{"formula": "bare Ru(0001)", "case": "tetrakis(dimethylamido)hafnium adsorbed on a full inhibitor layer of diethyl disulfide (bound by Et2S2 → 2 C2H5S*; 2.5 per nm²), 1.57 nm² cell, gas at 10 Pa", "xc": "transition-state theory on r2SCAN+rVV10", "remark": "not checked against measurements; with estimated vibrations", "log10 of the equilibrium fractional coverage by the intact molecule at 250 °C, ignoring reactions": -9.5}
{"formula": "α-cristobalite SiO2(101) surface with 4.9 Si-H groups per nm²", "case": "reaction HfCp(NMe2)3 → Hf(C5H5)(NMe2)2* + NMe2* (opening one of the surface's Si-O bonds; HfCp(NMe2)3 = (cyclopentadienyl)tris(dimethylamido)hafnium), simulation cell cross-section 1.63 nm²", "xc": "r2SCAN+rVV10", "remark": "this method missed its lab check on barriers; a lower path may exist", "Ea from the adsorbed state [eV]": 2.72, "apparent activation energy relative to the separated reactants [eV]": 2.08}
{"formula": "non-crystalline HfO2 with 6.7 surface OH groups per square nanometer", "case": "HfCl4 adsorbed on a full inhibitor layer of FC6H4NH2 (bound by FC6H4NH2 + OH* → C6H5NF* + H2O; 3.3 per nm²), simulation cell cross-section 1.19 nm²", "xc": "ωB97M-V//r2SCAN+rVV10", "remark": "not checked against measurements; it binds more strongly between the inhibitors; one patch of a glass that a learned potential made", "molecular adsorption energy, E(surface + molecule) − E(surface) − E(molecule) [eV]": -0.84}
{"formula": "bare TiN(100) surface", "case": "reaction TiCl4 → TiCl3* + Cl* at a full inhibitor layer of acetylacetone (enol) (bound by Hacac → C5H7O2* + ½ H2; 3.4 per nm²), less one molecule per cell,, 1.78 nm² supercell, gas pressure 10 Pa", "xc": "transition-state theory on rev-vdW-DF2//r2SCAN+rVV10", "remark": "not checked against measurements; from a constrained structure, not a true saddle; the adsorbed precursor is ionized, so this holds only at about one per cell; the rate leaves out the wait in a deeper state, so may be far too fast; the top may be a constrained point on the way into the layer; with estimated vibrations", "activation energy for reaction out of the adsorbed state from the Arrhenius equation at 250 °C [eV]": 0.27, "base-10 logarithm of the unimolecular rate constant from the adsorbed state in s⁻¹ at 250 °C": 8.9}
{"formula": "(2×1)-O/W(110) with 1/2 ML of O at 3-fold sites", "case": "MoO2Cl2 adsorbed on a full inhibitor layer of aniline (bound by aniline → C6H6N* + ½ H2; 3.5 per nm²), less one molecule per cell,, simulation cell cross-section 1.70 nm²", "xc": "r2SCAN+rVV10", "remark": "not checked against measurements", "molecular adsorption energy, E(surface + molecule) − E(surface) − E(molecule) [eV]": -2.70}
{"formula": "bare Cu(111)", "case": "reaction [C3H7O]* + Ru(EtCp)2 → EtCp* + [C3H7O]Ru(EtCp) (Ru(EtCp)2 = bis(ethylcyclopentadienyl)ruthenium) at a full inhibitor layer of isopropanol (bound by iPrOH → C3H7O* + ½ H2; 3.4 per nm²), less one molecule per cell,, 1.48 nm² cell", "xc": "r2SCAN+rVV10", "remark": "not checked against measurements", "net reaction energy with reactants and products at infinite separation [eV]": 2.16}
{"formula": "amorphous Si3N4 with 4.3 NH2 and 4.3 NH per nm²", "case": "reaction [C4H10O3Si]H* + MoCl5 → [C4H10O3Si]MoCl4* + HCl at a full inhibitor layer of butyltrihydroxysilane (bound by Si(nBu)(OH)3 + NH2* → SiC4H11O3* + NH3; 3.4 per nm²), 1.16 nm² cell, gas at 10 Pa", "xc": "transition-state theory on HSE06-D3(BJ)//r2SCAN+rVV10", "remark": "not checked against measurements; from a constrained structure, not a true saddle; its edge-sharing tetrahedra may be unusually reactive; one patch of a glass that a learned potential made; the slab has a lower form; with estimated vibrations", "log10(k_rev/s⁻¹) at 400 °C": 9.4, "log10 of the reaction probability at 400 °C": -8.9}